Computed values

hexagonal La2O3 (space group P-3m1), interstitial O by HSE (remark: the host may rearrange around O_i(+2)) => transition level above valence band (+2/0) 0.82 eV, transition level below conduction band (+2/0) 4.48 eV
PtGe2Te2Se2 (001) (space group C2/m), Se termination above GeTe by r2SCAN+rVV10 => computed gap at face 0.13 eV
Sb2SeS2 (space group R-3m), Se vacancy defect (VSe), at the defect's most favorable μ limit by r2SCAN+rVV10 with HSE06 band edges (remark: further charges may be stable) => formation energy with Fermi level in mid gap -0.51 eV
cubic indium oxide, Zn–Ga defect pair (ZnIn–GaIn) by HSE (remark: the host may rearrange around Ga_In–Zn_In(+1); shallow levels aren't counted) => highest stable charge 1 e
Ti2Pt2GaBi (space group I-42d), (112) surface, ending in GaBi over Pt, from the bulk band edges by r²SCAN => electron affinity 4.0 eV
Ba3Au2In4 (001) (space group C2/m), Ba termination above In by r²SCAN => outer atoms move out from slab middle (Ba) 0.04 Å
Ga4GeSb2Te (110) (space group I-42m), a half layer of Sb termination above Ga by r2SCAN+rVV10 => surface energy 1.0 J/m²
YxGd1−xTiO3 (x = 0.25) (space group Pnma), random mixed crystal by r2SCAN+U => mean nearest neighbour distances (Y–O) 2.44 Å, mean nearest neighbour distances (Gd–O) 2.47 Å
monoclinic zirconia (space group P2_1/c), Sr–F defect pair (SrZr–FO) by PBE0 => binding energy (positive if they attract) (F_O(+1) + Sr_Zr(-2) → F_O–Sr_Zr(-1)) 0.87 eV
CaBiO2F (space group P21/m), (10-1) surface, ending in O over CaBi, from the bulk band edges by r²SCAN => electron affinity 2.2 eV
Cd4ZnSe5 (space group R3m), substitutional Al impurity at the Zn site (AlZn), at the defect's most favorable μ limit by r2SCAN+rVV10 with HSE06 band edges => formation energy with Fermi level at valence band top (charge +1) -1.22 eV, formation energy with Fermi level at valence band top (charge 0) 0.33 eV
enargite-type copper thiophosphate, substitutional N impurity at the S site (NS), on the 2a site, fractional coordinates 0, 0.14, 0.62 by r2SCAN with HSE06 band edges => unpaired electrons (charge 0) 1, unpaired electrons (charge -1) 0.00
Li5La5Si4N12 (101) (space group P-4b2), LaN2 (out of LiLaSiN2) termination above LiN, from the bulk band edges by HSE => electron affinity 0.6 eV
AuCu3-type YIn3 (space group Pm-3m), (110) surface, ending in half a plane of YIn over 2 In by r²SCAN => work function 3.7 eV
BaSnS3 (space group Pnma), substitutional Al impurity at the Sn site (AlSn) by r2SCAN+rVV10 with HSE06 band edges => transition level above valence band (+1/0) 0.46 eV, transition level below conduction band (+1/0) 1.23 eV, transition level above valence band (0/-1) 0.49 eV, transition level below conduction band (0/-1) 1.20 eV
rubidium fluorosulfite (001) (space group P2_1/m), F termination above S, from the bulk band edges by r²SCAN => ionization energy 6.5 eV
LiNbO3-type ZnSnO3 (space group R3c), Cr on Sn's site by r2SCAN with HSE06 band edges => unpaired electrons (charge +2) 0.00, unpaired electrons (charge +1) 1, unpaired electrons (charge 0) 2, unpaired electrons (charge -1) 3
Sr4RuO6 (space group R-3c) by r²SCAN => magnetic moment 0.0 μB per atom
Hf3Ga2Sb (100) (space group Pbcm), Sb termination above Hf by r²SCAN => work function 4.1 eV
K4Er3ScO8 (space group R-3m), O vacancy, site 18h at 0.16 0.84 0.56 by DD-RSH-CAM (remark: further charges may be stable; 4f levels left out) => transition level above valence band (+2/+1) 3.84 eV, transition level below conduction band (+2/+1) 3.47 eV, transition level above valence band (+1/0) 5.38 eV, transition level below conduction band (+1/0) 1.93 eV
Cs2Ni3S4 (space group P63/mmc), interstitial H by r2SCAN+rVV10 with HSE06 band edges => transition level above valence band (0/-1) 2.02 eV, transition level below conduction band (0/-1) 0.36 eV
CuCr2O6 (space group P-1) by r²SCAN => energy above hull 72 meV/atom, cohesive energy 4.72 eV/atom, density 4.00 g/cm³
gallium arsenide, Li–B defect pair (Li(i)–B(Ga)) by HSE => binding energy (positive if they attract) (Fermi level at the valence band's top) -0.10 eV, binding energy (positive if they attract) (Fermi level at mid-gap) -0.10 eV, binding energy (positive if they attract) (Fermi level at the conduction band's bottom) -0.10 eV, binding energy (positive if they attract) (between neutral defects) -0.10 eV
BaMn(PO4)F2 (12-1) (space group P2_1/c), F termination above F (out of OF), O, 2 Mn and O, from the bulk band edges by HSE => electron affinity 4.5 eV
Be2SnSiAs4 (space group I-4), O on As's site by r2SCAN with HSE06 band edges => zero phonon line (electron capture at charge 0) 0.69 eV, relaxation energy (electron capture at charge 0) 0.42 eV, mean phonon energy (electron capture at charge 0) 30 meV, classical barrier to nonradiative capture (electron capture at charge 0) 0.04 eV
antiperovskite Ni3CdN (110), a half layer of Ni termination above NiCdN by r²SCAN => tensile surface stress averaged over directions 1.7 N/m
ruthenium, dilute solid solution of aluminum by r²SCAN (remark: it replaces Ru) => heat of solution from its element -0.68 eV, heat of solution at saturation 0.75 eV, change of volume 0.7 Å³ per solute atom, strongest binding with a neighbouring vacancy 0.21 eV
MgZn2O3 (space group Imm2), substitutional Cr impurity at the Mg site (CrMg) by r2SCAN with HSE06 band edges (remark: further charges may be stable) => unpaired electrons (charge +2) 2, unpaired electrons (charge +1) 3, unpaired electrons (charge 0) 4
zinc oxide, S–Na defect pair (SO–NaZn) by HSE (remark: a level of Na_Zn may be missing; the host may rearrange around S_O(+2)) => binding energy (positive if they attract) (Na_Zn(-1) + S_O(+2) + 2 h⁺ → Na_Zn–S_O(+3)) 3.12 eV, binding energy (positive if they attract) (Na_Zn(-1) + S_O(+2) → Na_Zn–S_O(+1)) 1.52 eV
LaAgW2O8 (space group C2/m), (11-1) surface, ending in 2 O over WO by r²SCAN => filled surface states above valence top 0.28 eV, tensile surface stress averaged over directions 1.8 N/m
DyCoC (001) (space group P4_2/mmc), a half layer of Dy termination above CoC by r²SCAN => work function 1.9 eV
Cu2MgGeTe4 (space group I-42m), Ge on Mg's site by r2SCAN+rVV10 with HSE06 band edges (remark: further charges may be stable) => zero phonon line (electron capture at charge +1) 0.50 eV, relaxation energy (electron capture at charge +1) 0.17 eV, mean phonon energy (electron capture at charge +1) 15 meV, lower bound on the Huang Rhys factor (electron capture at charge +1) 11.6, classical barrier to nonradiative capture (electron capture at charge +1) 0.16 eV, emission peak if radiative (electron capture at charge +1) 0.33 eV